First-principles data

Sc2Hg9Ge4F24 in P-1, No. 2, wavelength: 633, thickness: 10
functional: r²SCAN+D4, for the best-conducting or the mean polarisation
energy of the lowest-lying plasmon mode for the most conducting or the mean polarization: 4.32 eV

TiW4 in R-3m
functional: r²SCAN, for the best-conducting or the mean polarisation
remark: above a zero of ε1 at 2.05 eV that is too damped to count
energy of the lowest-lying plasmon mode for the most conducting or the mean polarization: 15.88 eV

Al6PtPd2 in P4/mmm, No. 123
functional: r²SCAN, for the best-conducting or the mean polarisation
remark: above a zero of ε1 at 2.84 eV that is too damped to count
energy of the lowest-lying plasmon mode for the most conducting or the mean polarization: 16.79 eV

Ni4HfMg in F-43m, No. 216
functional: r²SCAN, for the best-conducting or the mean polarisation
remark: above a zero of ε1 at 0.32 eV that is too damped to count
energy of the lowest-lying plasmon mode for the most conducting or the mean polarization: 8.69 eV

LiMgGa10O16 in C2221, wavelength: 633, thickness: 10
functional: r²SCAN, for the best-conducting or the mean polarisation
energy of the lowest-lying plasmon mode for the most conducting or the mean polarization: 1.43 eV

Au3Cs2 in Immm, No. 71
functional: r²SCAN, for the best-conducting or the mean polarisation
remark: above a zero of ε1 at 1.15 eV that is too damped to count
energy of the lowest-lying plasmon mode for the most conducting or the mean polarization: 14.20 eV

tetragonal Ta5Si3, wavelength: 633, thickness: 10
functional: r²SCAN, for the best-conducting or the mean polarisation
remark: above a zero of ε1 at 1.79 eV that is too damped to count
energy of the lowest-lying plasmon mode for the most conducting or the mean polarization: 20.97 eV

rocksalt ZrN in Fm-3m, No. 225
functional: r²SCAN+rVV10, for the best-conducting or the mean polarisation
energy of the lowest-lying plasmon mode for the most conducting or the mean polarization: 3.26 eV

Nd3GeS2 in Immm
functional: r²SCAN, for the best-conducting or the mean polarisation
remark: above a zero of ε1 at 1.13 eV that is too damped to count
energy of the lowest-lying plasmon mode for the most conducting or the mean polarization: 13.68 eV

NiVAs in Pnma, No. 62
functional: r²SCAN, for the best-conducting or the mean polarisation
remark: above a zero of ε1 at 3.97 eV that is too damped to count
energy of the lowest-lying plasmon mode for the most conducting or the mean polarization: 21.06 eV

YGe2 in Cmcm
functional: r²SCAN, for the best-conducting or the mean polarisation
remark: above a zero of ε1 at 2.91 eV that is too damped to count
energy of the lowest-lying plasmon mode for the most conducting or the mean polarization: 15.57 eV

SrY5P2S4 in P-3m1, wavelength: 633, thickness: 10
functional: PBEsol, for the best-conducting or the mean polarisation
energy of the lowest-lying plasmon mode for the most conducting or the mean polarization: 1.75 eV

GeTe2 in P-3m1, No. 164, wavelength: 1240, thickness: 10
functional: r²SCAN, for the best-conducting or the mean polarisation
energy of the lowest-lying plasmon mode for the most conducting or the mean polarization: 6.01 eV

CaLu3CO3 in R3m
functional: r²SCAN, for the best-conducting or the mean polarisation
remark: above a zero of ε1 at 1.48 eV that is too damped to count
energy of the lowest-lying plasmon mode for the most conducting or the mean polarization: 14.58 eV

Li6GeSbSeS in I4mm, No. 107
functional: r²SCAN, for the best-conducting or the mean polarisation
remark: above a zero of ε1 at 2.98 eV that is too damped to count
energy of the lowest-lying plasmon mode for the most conducting or the mean polarization: 14.66 eV

Ir2Si3 in P6_3/mmc, No. 194, wavelength: 633, thickness: 10
functional: r²SCAN, for the best-conducting or the mean polarisation
remark: above a zero of ε1 at 2.05 eV that is too damped to count
energy of the lowest-lying plasmon mode for the most conducting or the mean polarization: 22.16 eV

Hf4MgS8 in F-43m, No. 216
functional: r²SCAN+rVV10, for the best-conducting or the mean polarisation
energy of the lowest-lying plasmon mode for the most conducting or the mean polarization: 1.33 eV

AlNi4Si3 in R3, No. 146, wavelength: 1240, thickness: 10
functional: r²SCAN, for the best-conducting or the mean polarisation
remark: above a zero of ε1 at 0.50 eV that is too damped to count
energy of the lowest-lying plasmon mode for the most conducting or the mean polarization: 20.89 eV

Re2WTi in Fm-3m, No. 225
functional: r²SCAN, for the best-conducting or the mean polarisation
remark: above a zero of ε1 at 0.65 eV that is too damped to count
energy of the lowest-lying plasmon mode for the most conducting or the mean polarization: 16.11 eV

Pr3Th4N7 in R3
functional: r²SCAN, for the best-conducting or the mean polarisation
energy of the lowest-lying plasmon mode for the most conducting or the mean polarization: 2.09 eV

ZnAu2Na2 in I4/mmm, No. 139
functional: r²SCAN, for the best-conducting or the mean polarisation
energy of the lowest-lying plasmon mode for the most conducting or the mean polarization: 9.52 eV

Sc3Si5 in P-62m, No. 189
functional: r²SCAN, for the best-conducting or the mean polarisation
remark: above a zero of ε1 at 0.44 eV that is too damped to count
energy of the lowest-lying plasmon mode for the most conducting or the mean polarization: 17.21 eV

GaCd4Hg2Li in I4/mcm, No. 140
functional: r²SCAN, for the best-conducting or the mean polarisation
energy of the lowest-lying plasmon mode for the most conducting or the mean polarization: 8.41 eV

TiSc11O16 in I4/mmm, No. 139
functional: r²SCAN, for the best-conducting or the mean polarisation
energy of the lowest-lying plasmon mode for the most conducting or the mean polarization: 2.21 eV